DFT results

We ran optB88-vdW//rev-vdW-DF2 on the reaction CH3CCH3* → CH3CCH2* + H* on Al-terminated γ-TiAl(110) (remark: not checked against measurements) and found that its ΔE_rxn (species adsorbed separately) is -0.44 eV.

We ran optB88-vdW//rev-vdW-DF2 on the surface reaction C2(ad) → 2 C(ad) on the Al3Ta(110) slab terminated by Al atoms (remark: not checked against measurements) and found that its ΔE_rxn (species adsorbed separately) is 1.11 eV.

We ran RPBE//rev-vdW-DF2 on the reaction RuCl(CO)2* → RuCl(CO)* + CO* on Ru/Si-terminated CsCl-type RuSi(110) (remark: this method puts whole depositions too far uphill) and found that its ΔE_rxn (species adsorbed separately) is -0.12 eV.

We ran ωB97M-V//r²SCAN+rVV10 on the reaction O-H* + AlMe2(OiPr) → O-AlMe(OiPr)* + CH4 (AlMe2(OiPr) = isopropoxodimethylaluminium) on amorphous Al2O3 surface with an OH density of 7.2 nm⁻² (lateral cell area: 1.11 nm²) (remark: not checked against measurements; one patch of a glass that a learned potential made; the slab has a lower form) and found that its reaction energy before product desorption, relative to the separated reactants is -3.40 eV, its reaction energy between isolated reactants and isolated products is -3.25 eV and its product desorption energy is 0.14 eV.

We ran PBE0-D3(BJ) on r²SCAN+rVV10 geometries on the reaction Si-O + H2 → Si-H + H-O of one molecule with one Si-O bond in amorphous SiO2 (OH/Si = 1/6, modeled as Si36O75H6) (one scissile bond of 1.63 Å selected for a low-lying transition state, with 4 O around the target Si and 2 Si around the leaving O, whose other bond is at 138° to it) (remark: the same calculation in r2SCAN+rVV10 missed its lab check on reaction energies; the glass is a bond-switching model) and found that its Δ_rE relative to the infinitely separated molecule and glass, negative if exoergic is 0.72 eV.

When the reaction cyclo[CH2CH2CH2CH2CH]* → cyclo[CH2CH2CH2CHCH]* + H* on Ni/Si-terminated NiSi(111) is calculated with optB88-vdW//rev-vdW-DF2 (remark: not checked against measurements), the ΔE_rxn (species adsorbed separately) is -0.23 eV.

When the reaction Hf(NEtMe)4 → Hf(NEtMe)3* + NEtMe* (Hf(NEtMe)4 = tetrakis(ethylmethylamido)hafnium) on bare Mo(110) (1.12 nm² cell) is calculated with optB88-vdW//r²SCAN+rVV10 (remark: not checked against measurements), the ΔE_rxn (separated reactants → adsorbed products, surface annealed) is -3.14 eV.

When surface dissociation of HI* to H* + I* on Rh(111) precovered by iodine (6.0 atoms nm⁻²) (simulation cell of 1.01 nm² in the surface plane) is calculated with r²SCAN+rVV10//rev-vdW-DF2 (remark: not checked against measurements; the slab's lower magnetic state isn't used), the ΔE_rxn (species adsorbed separately) is -1.00 eV.

We ran optB88-vdW//rev-vdW-DF2 on the reaction Mo(HCl)N* → MoN* + HCl* on Mo/N-terminated β-Mo2N(001) (remark: this method puts whole depositions too far uphill) and found that its ΔE_rxn (species adsorbed separately) is 0.24 eV.

When the reaction SiH2(g) → SiH2* (addition to dangling bonds; the Si atom bridges the two sites) at two neighbouring top atoms (bare C and bare C) on otherwise H-covered 4H-SiC(000-1) (0.98 nm² cell) is calculated with ωB97M-V//r²SCAN+rVV10 (remark: not checked against measurements; a structure isn't fully relaxed), the energy of the product relative to the separated reactants is -5.39 eV.

When splitting of chemisorbed CNH into adsorbed CN and a hydrogen adatom on Si-terminated Mo5Si3(110) is calculated with optB88-vdW//rev-vdW-DF2 (remark: not checked against measurements), the ΔE_rxn (species adsorbed separately) is -0.48 eV.

When the reaction O-H* + MoO2Cl2 → O-MoO2Cl* + HCl at a full inhibitor layer of acetylacetone (enol) (bound by Hacac + OH* → C5H7O2* + H2O; 3.3 per nm²) on amorphous HfO2 surface with an OH density of 6.7 nm⁻² (lateral cell area: 1.19 nm²) is calculated with rev-vdW-DF2//r²SCAN+rVV10 (remark: not checked against measurements; one patch of a glass that a learned potential made), the reaction energy before product desorption, relative to the separated reactants is -0.03 eV and the reaction energy between isolated reactants and isolated products is 0.32 eV.

When the reaction Al(CH3)3* + ScBr3* → Al(CH3)3Br* + ScBr2* on Al/Sc-terminated Al3Sc(111) is calculated with rev-vdW-DF2 (remark: this method puts whole depositions too far uphill; an adsorbate has partly split), the ΔE_rxn (species adsorbed separately) is 1.06 eV.

We ran HSE06-D3(BJ)//r²SCAN+rVV10 with a ωB97M-V cluster correction on the etch step (*Ge)(*Si)SiH2 + H(g) → (*Si)SiH3 + *Ge• (H• breaking the Si-Ge back bond, from the Si side; once the site has reacted with 1 H2) on Si0.5Ge0.5(100)-(2×1), with one H on each dimer atom (at a site where one Si atom starts bonded to H at 1.49, H at 1.49, Si at 2.35, Ge at 2.39 Å, 1.22 nm² cell) (remark: not checked against measurements; one random arrangement of the alloy) and found that its E(product) − E(separated reactants) is -1.21 eV.

We ran RPBE//rev-vdW-DF2 on CH3CHC_ads → CH2CHC_ads + H_ads on silicon-terminated TiSi2(111) with the C54 structure (remark: not checked against measurements) and found that its ΔE_rxn (species adsorbed separately) is 0.49 eV.

We ran rev-vdW-DF2 on the formation of NO* and N* from N2O* on the Ru(0001) slab with EtCp preadsorbed at a surface density of 1.9 nm⁻² (simulation cell of 1.59 nm² in the surface plane) (remark: not checked against measurements) and found that its ΔE_rxn (species adsorbed separately) is -1.89 eV.